With DFT (PBEsol), we obtain for W2NbCN2 [P-6m2] a cell volume per atom of 10.3 A^3/atom.
With DFT (PBEsol), we obtain for PtBaSi3 [I4mm] a cell volume per atom of 19.2 A^3/atom.
Calculations on MgZnO2 [P-6m2] (+1.6% uniaxial strain along [0001]) with revPBE+D3(BJ) yield a cell volume per atom of 11.5 A^3/atom.
Calculations on 2H-Si0.5Ge0.5 with GFN1-xTB (tight binding) yield a cell volume per atom of 23.2 A^3/atom.